Computed values

compound & space group & system & functional & remark & result & experimental value \\
\hline
Y3InO6 & R3 & - & r2SCAN & - & mean atomic volume 14 Å³ per atom & - \\
KTlLi3I5 & Cm & - & r2SCAN & doubtful & orientationally averaged effective hole mass (harmonic average) 1.491 m_0 & - \\
zinc-blende GaSb & F-43m & +3.6% shear strain between [001] and [110] & PBE0 & - & theoretical energy gap 1.3 eV & unstrained GaSb (cubic, F-43m): band gap 0.7 eV (300 K) \\
CN$_{3}$Zr$_{4}$ & R$\bar{3}$m & at 9 gigapascals & r2SCAN & without LO-TO splitting & highest Γ-point phonon frequency 621 cm^-1 & - \\
LaRh$_{2}$Zn$_{3}$ & P6/mmm & uniaxially strained by +2% along [1$\bar{1}$00] & PBEsol & without LO-TO splitting & highest Γ-point phonon frequency 249 cm^-1 & - \\
NaRuF6 & P312 & - & PBEsol & without LO-TO splitting & highest Γ-point phonon frequency 644 cm^-1 & - \\
AgAl$_{2}$IS$_{3}$ & Cm & - & r2SCAN+SOC & - & electron effective mass m* 0.27 m_0 & - \\
Cd$_{2}$Mg$_{2}$Se$_{5}$Zn & R3m & - & PET-MAD-S 1.6 (machine-learned potential) & - & mean atomic volume 27 Å³ per atom & - \\
AgPd & P4/mmm & superlattice period 3 + 3 & PBEsol & - & ρ$_{ph}$(300 K) in the ab plane 8.701 uOhm cm; c-axis resistivity due to electron-phonon scattering at 300 K 10.99 uOhm cm; electron-phonon interaction constant lambda 0.273; conduction-electron mean free path at 300 K 15.45 nm & - \\
Sn3SiGe3C3 & Cm & - & MACE-MPA-0 (machine-learned potential) & - & Hill shear modulus 28.36 GPa; Young's modulus E in the Hill approximation 75.96 GPa; Γ-point frequency of the computational cell's topmost phonon branch 517.8 cm^-1; Voigt-Reuss-Hill Poisson ratio ν$_{VRH}$ 0.339; v$_{L}$ (polycrystal) 4.425 km s⁻¹; polycrystalline shear wave velocity 2.183 km s⁻¹ & - \\
Pt$_{3}$SnSr$_{2}$ & R$\bar{3}$m & - & PBEsol & - & bulk resistivity at room temperature 19 uOhm cm & - \\
aluminum antimonide & F$\bar{4}$3m & [110] axis strained by +2%, remaining dimensions unchanged & PBEsol+D3(BJ) & - & strain-induced change in total energy 3.660 meV atom⁻¹; uniaxial stress (tension positive) 1.981 GPa & - \\